First-principles data

## 4H-SiC, point defect B_C, 4H polytype, quasi-cubic C site, q = 0, spin moment 1 μ_B, defect density 1e20 cm⁻³
r2SCAN + T-matrix and Boltzmann transport results
remark: this method missed its lab check; leaves out scattering by the defect's spin or reorientation; rough, as its electronic state depends on the k-points; the force constants are rough
in-plane (⊥ c) lattice thermal conductivity at room temperature: 214 W/mK
lattice contribution to the thermal conductivity in the c direction at room temperature: 211 W/mK